Calculated properties

1. non-crystalline InGaZnO4 formed by cooling at 270 kelvin per picosecond, O atom (bonded to 1 In, 1 Ga and 2 Zn; 3.23 Å from the defect) at an O vacancy holding two H (charge +2; as one H on metal and a hydroxyl; the missing O was bonded to 1 In, 1 Ga and 2 Zn; nearest metals Ga at 1.8 Å, Zn at 2.1 Å, In at 2.3 Å, Zn at 2.5 Å and Zn at 3.3 Å): DFT (r2SCAN) (remark: not checked against measurements; a learned potential made the glass; without the cell's charged background, about 0.2 eV higher per unit of positive charge; with the core hole its sign may differ) ΔEB(O 1s, initial state) with respect to the pristine-film O average 0.06 eV, O 1s BE shift (initial state only, same atom, defective minus pristine) 0.18 eV
2. amorphous In-Ga-Zn oxide (In:Ga:Zn = 3:1:1), O atom (bonded to 2 Ga and 1 Zn; to 2 In, 1 Ga and 1 Zn without the defect; 2.32 Å from the defect) at interstitial H (charge -1; as H on metal; nearest metals In at 1.9 Å, In at 1.9 Å, Ga at 2.7 Å, Zn at 3.0 Å and Zn at 3.0 Å): DFT (r2SCAN) (remark: not checked against measurements; a learned potential made the glass; usually not the lowest form at this charge; includes a lasting rearrangement of the glass; without the cell's charged background, about 0.2 eV higher per unit of positive charge; with the core hole its sign may differ) ΔEB(O 1s, initial state) with respect to the pristine-film O average 0.04 eV, O 1s BE shift (initial state only, same atom, defective minus pristine) -0.34 eV
3. a-Ga-Zn-O (cation ratio Ga:Zn = 5:1), O atom (bonded to 2 Ga and 1 Zn; 3.09 Å from the defect) at an O vacancy holding one H (charge +1; as H on metal; the missing O was bonded to 3 Ga; nearest metals Ga at 2.0 Å, Ga at 2.4 Å, Ga at 2.5 Å, Ga at 3.1 Å and Zn at 3.5 Å): DFT (r2SCAN) (remark: not checked against measurements; a learned potential made the glass; without the cell's charged background, about 0.2 eV higher per unit of positive charge; with the core hole its sign may differ) ΔEB(O 1s, initial state) with respect to the pristine-film O average -0.10 eV, O 1s BE shift (initial state only, same atom, defective minus pristine) 0.10 eV
4. amorphous In-Ga-Zn oxide (In:Ga:Zn = 1:3:2), O atom (bonded to 1 In, 1 Ga and 1 Zn; 2.56 Å from the defect) at an O vacancy holding one H (charge +1; as H on metal; the missing O was bonded to 1 Ga and 3 Zn; nearest metals Ga at 1.7 Å, Zn at 2.1 Å, Zn at 2.1 Å, Zn at 2.3 Å and Ga at 3.0 Å): DFT (r2SCAN) (remark: not checked against measurements; a learned potential made the glass; without the cell's charged background, about 0.2 eV higher per unit of positive charge; with the core hole its sign may differ) ΔEB(O 1s, initial state) with respect to the pristine-film O average -0.28 eV, O 1s BE shift (initial state only, same atom, defective minus pristine) 0.36 eV
5. amorphous In-Ga-Zn oxide (In:Ga:Zn = 5:1:6), O atom (bonded to 1 In and 2 Zn; 3.58 Å from the defect) at interstitial H (charge +1; as a hydroxyl; nearest metals Zn at 2.5 Å, In at 2.5 Å, Ga at 2.6 Å, Zn at 2.7 Å and Zn at 3.0 Å): DFT (r2SCAN) (remark: not checked against measurements; a learned potential made the glass; includes a lasting rearrangement of the glass; without the cell's charged background, about 0.2 eV higher per unit of positive charge; with the core hole its sign may differ) ΔEB(O 1s, initial state) with respect to the pristine-film O average -0.52 eV, O 1s BE shift (initial state only, same atom, defective minus pristine) 0.14 eV
6. a-In-Ga-O (cation ratio In:Ga = 1:1), O atom (bonded to 2 In and 1 Ga; 3.07 Å from the defect) at interstitial H (charge -1; as H on metal; nearest metals In at 1.8 Å, Ga at 2.7 Å, In at 2.8 Å, Ga at 2.9 Å and Ga at 3.1 Å): DFT (r2SCAN) (remark: not checked against measurements; a learned potential made the glass; usually not the lowest form at this charge; without the cell's charged background, about 0.2 eV higher per unit of positive charge; with the core hole its sign may differ) ΔEB(O 1s, initial state) with respect to the pristine-film O average -0.84 eV, O 1s BE shift (initial state only, same atom, defective minus pristine) -0.11 eV
7. a-Ga2O3, O atom (bonded to 3 Ga; 3.33 Å from the defect) at an O vacancy (charge +2; the missing O was bonded to 3 Ga; nearest metals Ga at 2.4 Å, Ga at 2.5 Å, Ga at 2.6 Å, Ga at 3.5 Å and Ga at 3.5 Å): DFT (r2SCAN) (remark: not checked against measurements; a learned potential made the glass; includes a lasting rearrangement of the glass; without the cell's charged background, about 0.2 eV higher per unit of positive charge; with the core hole its sign may differ) ΔEB(O 1s, initial state) with respect to the pristine-film O average 0.03 eV, O 1s BE shift (initial state only, same atom, defective minus pristine) 0.01 eV
8. amorphous In-Ga-Zn oxide (In:Ga:Zn = 2:1:3), O atom (bonded to 2 In, 1 Ga and 1 Zn; to 1 In, 1 Ga and 1 Zn without the defect; 2.69 Å from the defect) at an O vacancy (charge +2; the missing O was bonded to 2 In, 1 Ga and 1 Zn; nearest metals In at 2.2 Å, Ga at 2.3 Å, In at 2.3 Å, Zn at 2.9 Å and Zn at 3.4 Å): DFT (r2SCAN) (remark: not checked against measurements; a learned potential made the glass; includes a lasting rearrangement of the glass; without the cell's charged background, about 0.2 eV higher per unit of positive charge; with the core hole its sign may differ) ΔEB(O 1s, initial state) with respect to the pristine-film O average 0.51 eV, O 1s BE shift (initial state only, same atom, defective minus pristine) 0.35 eV
9. a-In-Ga-O (cation ratio In:Ga = 3:1), O atom (bonded to 3 In and 1 Ga; 3.76 Å from the defect) at an O vacancy (charge +2; the missing O was bonded to 3 In; nearest metals In at 2.2 Å, In at 2.3 Å, In at 2.3 Å, In at 3.6 Å and In at 3.6 Å): DFT (r2SCAN) (remark: not checked against measurements; a learned potential made the glass; without the cell's charged background, about 0.2 eV higher per unit of positive charge; with the core hole its sign may differ) ΔEB(O 1s, initial state) with respect to the pristine-film O average 0.14 eV, O 1s BE shift (initial state only, same atom, defective minus pristine) 0.00 eV
10. a-In-Zn-O (cation ratio In:Zn = 1:3), O atom (bonded to 3 In and 1 Zn; 3.74 Å from the defect) at an O vacancy holding two H (charge +2; as one H on metal and a hydroxyl; the missing O was bonded to 3 In and 1 Zn; nearest metals Zn at 2.1 Å, In at 2.1 Å, In at 2.2 Å, In at 2.7 Å and Zn at 2.8 Å): DFT (r2SCAN) (remark: not checked against measurements; a learned potential made the glass; without the cell's charged background, about 0.2 eV higher per unit of positive charge; with the core hole its sign may differ) ΔEB(O 1s, initial state) with respect to the pristine-film O average -0.21 eV, O 1s BE shift (initial state only, same atom, defective minus pristine) -0.12 eV
11. a-In–Ga–Zn–O with cation ratio In:Ga:Zn = 3:1:2, O atom (bonded to 2 In and 2 Zn; 3.82 Å from the defect) at interstitial H (charge +1; as a hydroxyl; nearest metals Zn at 2.3 Å, Zn at 2.4 Å, In at 2.6 Å, In at 2.6 Å and In at 2.8 Å): DFT (r2SCAN) (remark: not checked against measurements; a learned potential made the glass; without the cell's charged background, about 0.2 eV higher per unit of positive charge; with the core hole its sign may differ) ΔEB(O 1s, initial state) with respect to the pristine-film O average 0.60 eV, O 1s BE shift (initial state only, same atom, defective minus pristine) -0.01 eV
12. a-In–Ga–Zn–O with cation ratio In:Ga:Zn = 2:1:1, O atom (bonded to 3 In and 1 Ga; 3.50 Å from the defect) at an O vacancy (charge +2; the missing O was bonded to 2 In and 2 Zn; nearest metals Zn at 2.2 Å, Zn at 2.4 Å, In at 2.5 Å, In at 2.7 Å and Ga at 2.9 Å): DFT (r2SCAN) (remark: not checked against measurements; a learned potential made the glass; includes a lasting rearrangement of the glass; without the cell's charged background, about 0.2 eV higher per unit of positive charge; with the core hole its sign may differ) ΔEB(O 1s, initial state) with respect to the pristine-film O average -0.06 eV, O 1s BE shift (initial state only, same atom, defective minus pristine) 0.09 eV
13. a-In–Ga–Zn–O with cation ratio In:Ga:Zn = 1:1:2, O atom (bonded to 1 In, 1 Ga and 2 Zn; 3.23 Å from the defect) at an O vacancy (charge 0; the missing O was bonded to 1 In, 1 Ga and 2 Zn; nearest metals In at 1.5 Å, Zn at 2.2 Å, Zn at 2.3 Å, Ga at 2.7 Å and Zn at 3.5 Å): DFT (r2SCAN) (remark: not checked against measurements; a learned potential made the glass; with the core hole its sign may differ) ΔEB(O 1s, initial state) with respect to the pristine-film O average 0.10 eV, O 1s BE shift (initial state only, same atom, defective minus pristine) -0.04 eV
14. a-In-Zn-O (cation ratio In:Zn = 2:1), O atom (bonded to 3 In and 1 Zn; 2.88 Å from the defect) at an O vacancy holding one H (charge +1; as H on metal; the missing O was bonded to 3 In; nearest metals In at 2.0 Å, In at 2.1 Å, In at 2.8 Å, In at 3.3 Å and In at 3.7 Å): DFT (r2SCAN) (remark: not checked against measurements; a learned potential made the glass; without the cell's charged background, about 0.2 eV higher per unit of positive charge; with the core hole its sign may differ) ΔEB(O 1s, initial state) with respect to the pristine-film O average 0.12 eV, O 1s BE shift (initial state only, same atom, defective minus pristine) 0.16 eV
15. a-In–Ga–Zn–O with cation ratio In:Ga:Zn = 4:1:1, O atom (bonded to 3 In; 2.50 Å from the defect) at interstitial H (charge -1; as a hydroxyl; nearest metals In at 2.5 Å, Zn at 2.6 Å, In at 2.7 Å, In at 2.7 Å and In at 3.0 Å): DFT (r2SCAN) (remark: not checked against measurements; a learned potential made the glass; it may ionize in a larger cell; metals trap two of the electrons, and in HSE06 such forms are almost never as stable as charge +1; without the cell's charged background, about 0.2 eV higher per unit of positive charge; with the core hole its sign may differ) ΔEB(O 1s, initial state) with respect to the pristine-film O average -0.69 eV, O 1s BE shift (initial state only, same atom, defective minus pristine) -0.02 eV
16. a-In–Ga–Zn–O with cation ratio In:Ga:Zn = 4:2:3, O atom (neighbours In at 2.10 Å (which has 5 O), In at 2.18 Å (5 O), In at 2.18 Å (5 O), In at 2.52 Å (6 O); 2.43 Å from the defect) at an O vacancy holding two H (charge 0; as two H on metals; the missing O was bonded to 3 In; nearest metals In at 1.9 Å, In at 2.2 Å, In at 2.3 Å, Zn at 2.9 Å and Zn at 3.2 Å): DFT (r2SCAN) (remark: not checked against measurements; a learned potential made the glass; with the core hole its sign may differ) ΔEB(O 1s, initial state) with respect to the pristine-film O average -0.43 eV, O 1s BE shift (initial state only, same atom, defective minus pristine) 0.28 eV